With LDA, we obtain for a sodium dopant on a hafnium site (Na$_\text{Hf}$) in ordered Hf$_{0.5}$Zr$_{0.5}$N in P$\bar{6}$m2, No. 187 (Na doping level: 25%) (remark: doubtful: the average over energy may be far from the value at the Fermi level itself, and can even change the other way) a density of states within about 0.4 eV of the Fermi energy of 0.299 states/eV per atom.